Task: estimate the r²SCAN result for Hf2ZrFe4Si4 (Immm).
Answer: density of states at the Fermi level 0.44 per eV per atom

Q: What does r²SCAN give for Ca$_{3}$Mg$_{7}$Pt$_{4}$ (No. 12)?
A: The density of states at the Fermi level is 0.38 per eV per atom.

Q: What does r²SCAN give for Ho$_{3}$Co$_{2}$Ge$_{3}$ (No. 63)?
A: The density of states at the Fermi level is 0.32 per eV per atom.

Task: estimate the r²SCAN result for KPt5 (P6/mmm).
Answer: density of states at the Fermi level 0.79 per eV per atom

Q: What does r²SCAN+U give for K$_{3}$CaCe$_{2}$O$_{6}$ (No. 12)?
A: The density of states at the Fermi level is 0.66 per eV per atom.

Q: What does r²SCAN give for Y$_{2}$Ir$_{4}$GaGe$_{3}$ (No. 115)?
A: The density of states at the Fermi level is 0.56 per eV per atom.

Task: estimate the r²SCAN result for CaPt$_{2}$Al$_{3}$ (No. 12).
Answer: density of states at the Fermi level 0.34 per eV per atom

Q: What does r²SCAN give for Sc$_{3}$NbN$_{4}$ (No. 65)?
A: The density of states at the Fermi level is 0.23 per eV per atom.

Q: What does r²SCAN give for BaMgPdZn$_{2}$ (No. 44)?
A: The density of states at the Fermi level is 0.47 per eV per atom.

Task: estimate the r²SCAN result for CuZrSnS4 (Imma).
Answer: density of states at the Fermi level 0.30 per eV per atom

Q: What does r²SCAN give for Zr$_{4}$PdZn (No. 123)?
A: The density of states at the Fermi level is 0.66 per eV per atom.

Q: What does r²SCAN give for Pd$_{12}$Ag$_{3}$Sb (No. 123)?
A: The density of states at the Fermi level is 0.97 per eV per atom.

Task: estimate the r²SCAN result for Y$_{4}$CoIn (No. 15).
Answer: density of states at the Fermi level 0.75 per eV per atom

Task: estimate the r²SCAN result for ZrCoGa5 (P4/mmm).
Answer: density of states at the Fermi level 0.32 per eV per atom

Q: What does r²SCAN give for La$_{2}$IrPd$_{3}$Sn$_{4}$ (No. 115)?
A: The density of states at the Fermi level is 0.54 per eV per atom.

Q: What does r²SCAN give for VIrGe (P-6m2)?
A: The density of states at the Fermi level is 0.60 per eV per atom.